Calculated properties

Within r2SCAN with spin–orbit coupling, Na2P2S6 (space group P21/m) is found to have a valence-band spin splitting of 0.00 meV, a linear spin-splitting coefficient for holes of 0.00 eV Å, a conduction band spin-splitting energy of 0.00 meV and a conduction band spin splitting parameter αc of 0.00 eV Å.

K2CaCd2S4 (space group C2/m) was studied in DFT-HSE06, where its computed band gap equals 2.71 eV.

NdNiAl4 (space group Cmcm) was studied in DFT-r2SCAN, where its imaginary part of the interband dielectric function at 0.5 eV equals 60, its imaginary part of the interband dielectric function at 0.75 eV equals 46, its imaginary part of the interband dielectric function at 1 eV equals 34, its imaginary part of the interband dielectric function at 1.25 eV equals 30, its imaginary part of the interband dielectric function at 1.5 eV equals 28 and its imaginary part of the interband dielectric function at 2 eV equals 23.

RhPt5Zn6 (space group P2/m) was studied in DFT-r2SCAN, where its nearest-neighbour bond length d(Rh–Zn) equals 2.61 angstrom and its nearest-neighbour bond length d(Pt–Zn) equals 2.63 angstrom.